## freestanding Hf0.5Zr0.5O2 membrane with (011) faces and 8 cation layers, derived from the antipolar orthorhombic Pbca polymorph, Miller indices referred to a 10.0 × 5.2 × 5.1 Å cell, alternating Hf and Zr planes, 3 H2O adsorbed per 73 Å² cell on each surface
r2SCAN+rVV10 results
remark: not checked against measurements; sensitive to the arrangement of H
magnitude of the difference between its faces' vacuum levels: 0.12 eV
change in ionisation energy from the bare film (from the bulk band edge, mean of both faces): -0.11 eV